DFT results

OFR2 gives Sc3PtAu2 [#123] a formation enthalpy of -1.0 eV per atom.
PET-OMat-S (machine-learned potential) gives Mg4Se2STe [#121] a formation enthalpy of -1.2 eV per atom.
In experiments on CaB2O4 (Pbcn), the formation enthalpy is -2031 kJ/mol (298 K). DFT-PBEsol gives CaB2O4 [I4/m] a formation enthalpy of -2.7 eV per atom.
DFT-HSE06 predicts that Ta8Pb [#139] has a formation enthalpy of 0.1 eV per atom.
DFT-r2SCAN gives Ti4ZrSiN2 [#187] a formation enthalpy of -1.2 eV per atom.
PET-OMat-S (machine-learned potential) gives Hg5BeS3Se3 [#156] a formation enthalpy of -0.2 eV per atom.
vdW-DF-cx gives BaMgZnGa2 [#5] (remark: doubtful: it includes the strain energy of another functional's geometry) a formation enthalpy of -0.4 eV per atom.
DFT-HSE06 gives NaSnSb [#186] (remark: doubtful: it includes the strain energy of another functional's geometry) a formation enthalpy of -0.3 eV per atom.
PET-OMAD-S (machine-learned potential) gives Au2InSn2 [#194] a formation enthalpy of -0.2 eV per atom.
SOGGA predicts that MgAgZn2Te4 [#40] has a formation enthalpy of -0.3 eV per atom.
AM05 gives SnGaSiN3 [#9] (remark: doubtful: it includes the strain energy of another functional's geometry) a formation enthalpy of -0.5 eV per atom.
r²SCAN+rVV10 predicts that ZrNbGaC [P-6m2] (P-6m2 order with 0% unlike pairs) has a formation enthalpy of -0.7 eV per atom.
PET-OMAD-S (machine-learned potential) predicts that NaNbS3 [Amm2] has a formation enthalpy of -0.9 eV per atom.
DFT (LDA) gives Ir3Ag2Cu2 [#107] (remark: doubtful: it includes the strain energy of another functional's geometry) a formation enthalpy of 0.2 eV per atom.
DFT-r2SCAN gives Ti2CoAu [P4/mmm] a formation enthalpy of -0.4 eV per atom.
rev-vdW-DF2 gives Ge6SnTe8 [#148] a formation enthalpy of 0.0 eV per atom.
DFT (LDA) gives CrZn6Ga6 [C2/m] (remark: doubtful: it includes the strain energy of another functional's geometry) a formation enthalpy of 0.1 eV per atom.
DFT-PBEsol gives NaLi2CrO4 [#121] a formation enthalpy of -2.0 eV per atom.
rSCAN predicts that V2MoAl [#131] (remark: doubtful: it includes the strain energy of another functional's geometry) has a formation enthalpy of -0.2 eV per atom.
DFT-HSE06 predicts that MgPdO3 [#194] has a formation enthalpy of -1.0 eV per atom.
DFT-PBEsol predicts that In3GaP2As2 [#35] has a formation enthalpy of -0.2 eV per atom.
r²SCAN+rVV10 predicts that LaCo2Ga2 [#129] has a formation enthalpy of -0.3 eV per atom.
BLYP gives CdZn3Se4 [P-4m2] a formation enthalpy of -0.8 eV per atom.
DFT-r2SCAN predicts that UCuGa [#189] has a formation enthalpy of -0.2 eV per atom.